Computed values

formula  space group  expt.  method  lattice constant a [Å]  lattice constant c [Å]  density [g/cm³]  mean distance to the nearest neighbour [Å]  shortest distance between two atoms [Å]
AISe  R-3m, no. 166  a = 3.947, c = 19.884 Å (α-NaFeO2 type, 300 K, high-pressure phase, metastable at 1 bar); AgInSe2 (chalcopyrite, I-42d): density = 5.81 g/cm³ (X-ray)  r2SCAN  3.965  19.89  7.003  2.806  2.786